First-principles data

## cubic RhLiH$_{3}$ (Pm$\bar{3}$m, No. 221)
r2SCAN meta-GGA results
mean Bader basin volume (Li): 3.6 Å³
mean Bader basin volume (Rh): 18.8 Å³
mean Bader basin volume (H): 5.6 Å³

## hexagonal Al (P$\bar{6}$2m, No. 189)
r2SCAN meta-GGA results
mean Bader basin volume (Al): 16.2 Å³

## monoclinic HgSr$_{2}$O$_{2}$I$_{2}$ (C2/m, No. 12)
r2SCAN+rVV10 results
mean Bader basin volume (Sr): 18.9 Å³
mean Bader basin volume (Hg): 23.2 Å³
mean Bader basin volume (O): 15.8 Å³
mean Bader basin volume (I): 44.0 Å³

## orthorhombic Ge$_{2}$ON$_{2}$ (Cmc2$_{1}$, No. 36)
r2SCAN meta-GGA results
mean Bader basin volume (Ge): 8.5 Å³
mean Bader basin volume (O): 15.7 Å³
mean Bader basin volume (N): 16.4 Å³

## hexagonal Sm$_{3}$NaSiS$_{7}$ (P6$_{3}$, No. 173)
r2SCAN meta-GGA results
mean Bader basin volume (Na): 7.5 Å³
mean Bader basin volume (Sm): 17.8 Å³
mean Bader basin volume (Si): 5.4 Å³
mean Bader basin volume (S): 27.1 Å³

## FeCo4Pt3 (Immm)
r2SCAN meta-GGA results
mean Bader basin volume (Fe): 9.7 Å³
mean Bader basin volume (Co): 10.4 Å³
mean Bader basin volume (Pt): 17.2 Å³

## rhombohedral ordered NaIn$_{0.75}$Ga$_{0.25}$O$_{2}$ (R$\bar{3}$m, No. 166)
r2SCAN meta-GGA results
mean Bader basin volume (Na): 7.9 Å³
mean Bader basin volume (In): 11.7 Å³
mean Bader basin volume (Ga): 7.7 Å³
mean Bader basin volume (O): 14.4 Å³

## monoclinic AgSr$_{4}$N (P2$_{1}$/c, No. 14)
r2SCAN meta-GGA results
mean Bader basin volume (Sr): 31.0 Å³
mean Bader basin volume (Ag): 66.4 Å³
mean Bader basin volume (N): 26.9 Å³